Simulation summary

formula, space group, theory, result
La2Cu2Au, C2/m, r²SCAN, 5d-projected electron count per Au site in the occupied bands 9.5; E_F-referenced center of mass of the occupied Au 5d partial DOS -5.33 eV
Ga2Pt2Sr, I4/mmm, r²SCAN, "intraband plasma frequency 4.01 eV; v_F,rms 5.75 ×10⁵ m/s; bulk resistivity × electron mean free path 19.9 ×10⁻¹⁶ Ω m²; ω_p,min 3.45 eV; Drude plasma energy (maximum over directions) 4.94 eV; resistivity scaling figure of merit ρλ for the best axis 16.1 ×10⁻¹⁶ Ω m²"
La2RuRh3P4, P-4m2, r²SCAN, ρ × λ (worst axis) 66.1 ×10⁻¹⁶ Ω m²
C18H28N2Si2, P-1, r²SCAN+rVV10, energy separation ΔE to the next valence band 0.43 eV
Ca3Mg7Cu2, R-3m, r²SCAN, volume 24.7 Å³/atom
AlRuCoSc, F-43m, r²SCAN, elastic constant C11 235 GPa; elastic constant C12 79.1 GPa; elastic constant C44 61.3 GPa
Pt2TiMg, P4/mmm, r²SCAN, log-log slope of magnetic moment versus volume -0.01; bulk modulus 161 GPa
K2HfAs2O8, P-3, r²SCAN shifted to the HSE06 gap, n_∞ 1.63; electronic part of the relative permittivity (ε_el) 2.67; refractive index n (λ = 589 nm) 1.65; zero-frequency electronic birefringence Δn(0) 0.003; double refraction for 589 nm light 0.003; Abbe number 51
Re3Ba5O15F, P63cm, r²SCAN, shear modulus G 23.7 GPa; Young's modulus of elasticity 63.2 GPa; Poisson coefficient 0.33; D_calc 6.21 g/cm³; bulk modulus 61.1 GPa; universal anisotropy index A^U 0.14
NbZrSr2O6, P4/mmm, r²SCAN, average Sr Bader charge 1.64 e; average Zr Bader charge 2.61 e; average Nb Bader charge 2.52 e; average O Bader charge -1.40 e
SnBiSbO6, P312, r²SCAN shifted to the HSE06 gap, n_∞ 2.10; electronic part of the relative permittivity (ε_el) 4.39; refractive index n (λ = 589 nm) 2.16; zero-frequency electronic birefringence Δn(0) 0.023; double refraction for 589 nm light 0.018; Abbe number 23
Ga2Au4CuY, R-3m, r²SCAN, electric field gradient V_zz at Y 1.32 ×10²¹ V/m²; asymmetry parameter η of the Y EFG tensor 0.00; electric field gradient V_zz at Cu 1.35 ×10²¹ V/m²; asymmetry parameter η of the Cu EFG tensor 0.00; abs(C_Q) for Cu 7.19 MHz; highest NQR transition frequency for Cu 3.60 MHz